Simulation summary

[HSE06 hybrid DFT] EuY2O4I [P4/mmm]: mean atomic volume = 18.4 A^3/atom
[DFT (PBEsol)] Ga2STe2 [No. 44], external pressure of 4 GPa: mean atomic volume = 25.0 A^3/atom
[HSE06 hybrid DFT] Sc2HfRu2 [No. 164]: mean atomic volume = 19.4 A^3/atom
[r2SCAN meta-GGA] Ca2SnSe3 [No. 164]: mean atomic volume = 26.8 A^3/atom